{"compound": "amorphous HfO2 film surface with an areal OH density of 6.7/nm²", "system": "reaction [C2H5S2]* + HfCl4 → Cl* + [C2H5S2]HfCl3 at a full inhibitor layer of 1,2-ethanedithiol (bound by ethanedithiol + OH* → C2H5S2* + H2O; 3.3 per nm²), cell footprint 1.19 nm²", "method": "optB88-vdW//r2SCAN+rVV10", "remark": "not checked against measurements; one patch of a glass that a learned potential made", "adsorbed-product state energy with respect to the isolated reactants [eV]": -1.21}
{"compound": "amorphous SiO2 film surface with an areal OH density of 4.1/nm²", "system": "reaction O-H* + LaCp3 → O-La(C5H5)2* + CpH (LaCp3 = tris(cyclopentadienyl)lanthanum) at a full inhibitor layer of (dimethylamino)trimethylsilane (bound by SiMe3(NMe2) + H* → SiC3H9* + C2H7N; 2.8 per nm²), cell footprint 1.45 nm²", "method": "optB88-vdW//r2SCAN+rVV10", "remark": "not checked against measurements; one patch of a glass that a learned potential made; the slab has a lower form", "reaction energy from the separated reactants to the separated products [eV]": 0.38}
{"compound": "clean TiN (100) facet", "system": "reaction [C4H7O]* + Mo(CO)6 → [C4H7O]Mo(CO)5* + CO at a full inhibitor layer of butanal (bound by butanal → C4H7O* + ½ H2; 5.6 per nm²), less one molecule per cell,, cell footprint 1.78 nm²", "method": "r2SCAN+rVV10", "remark": "not checked against measurements", "adsorbed-product state energy with respect to the isolated reactants [eV]": 1.23, "reaction energy from the separated reactants to the separated products [eV]": 1.34}
{"compound": "bare Ru(0001) slab", "system": "reaction HfCp2Me2 → Hf(C5H5)Me2* + C5H5* (HfCp2Me2 = bis(cyclopentadienyl)dimethylhafnium) at a full inhibitor layer of bis(dimethylamino)dimethylsilane (bound by SiMe2(NMe2)2 → SiC6H17N2* + ½ H2; 1.9 per nm²), less one molecule per cell,, cell footprint 1.57 nm²", "method": "r2SCAN+rVV10", "remark": "not checked against measurements; a product has no bond to the surface, and might desorb", "adsorbed-product state energy with respect to the isolated reactants [eV]": -0.54}
{"compound": "bare Cu(111) slab", "system": "reaction HfCp2Me2 → Hf(C5H5)2Me* + Me* (HfCp2Me2 = bis(cyclopentadienyl)dimethylhafnium) at a full inhibitor layer of 3-hexyne (bound by hexyne → C6H9* + ½ H2; 2.7 per nm²), cell footprint 1.48 nm²", "method": "rev-vdW-DF2//r2SCAN+rVV10", "remark": "not checked against measurements; a product has no bond to the surface, and might desorb; the inhibitors move aside, over an unknown barrier", "adsorbed-product state energy with respect to the isolated reactants [eV]": 1.09}
{"compound": "bare W(110) slab", "system": "reaction ZrCp(NMe2)3 → C11H22N3Zr* + H* (by C-H scission; ZrCp(NMe2)3 = (cyclopentadienyl)tris(dimethylamido)zirconium) at a full inhibitor layer of (dimethylamino)trimethylsilane (bound by SiMe3(NMe2) → SiC5H14N* + ½ H2; 2.0 per nm²), cell footprint 1.48 nm²", "method": "rev-vdW-DF2//r2SCAN+rVV10", "remark": "not checked against measurements; a product has no bond to the surface, and might desorb", "adsorbed-product state energy with respect to the isolated reactants [eV]": 0.31}